Calculated properties

P63/mmc WS2(0001) on P3121 AlPO4(0001) was studied in r2SCAN+rVV10, where its ideal work of separation equals 0.30 J m-2, its shortest film–substrate distance equals 2.71 Å and its interface dipole equals -0.64 eV.
Within r2SCAN+rVV10, a zinc oxide (11-20)/gallium phosphide (100) junction is found to have a work of separation W_sep of 1.57 J m-2, a shortest cross-interface distance d_min of 1.89 Å and an interface dipole of 0.41 eV.
a magnesium fluoride (110)/NaTmS2(0001) junction was studied in r2SCAN+rVV10, where its ideal work of separation equals 0.43 J m-2, its shortest film–substrate distance equals 2.15 Å and its interface dipole equals 0.19 eV.
a LiPb(10-11)/tungsten disilicide (001) junction was studied in r2SCAN+rVV10, where its ideal work of separation equals 1.56 J m-2, its shortest film–substrate distance equals 2.69 Å and its contact potential across the interface equals -0.48 eV.
a Bi2TeO6(010)/cadmium oxide (100) junction was studied in r2SCAN+rVV10, where its ideal work of separation equals 1.31 J m-2, its shortest film–substrate distance equals 2.21 Å and its interface dipole equals 1.41 eV.
the bismuth(0001)/rock salt-type hafnium nitride (110) interface was studied in r2SCAN+rVV10, where its ideal work of separation equals 1.33 J m-2, its adhesion work (no more than twice the surface energy of the metal) equals 0.62 J m-2, its contact angle equals 0 degrees and its separation between the metal and substrate slabs equals 2.64 Å.
Within r2SCAN+rVV10, Fm-3m PaN(100) on F-43m BP(110) (remark: this method failed a lab check: work of separation) is found to have an ideal work of separation of 2.35 J m-2.
Fm-3m Yb(111) on P6/mmm LaCu2(0001) was studied in r2SCAN+rVV10, where its ideal work of separation equals 2.49 J m-2, its shortest film–substrate distance equals 2.70 Å and its contact potential across the interface equals -1.44 eV.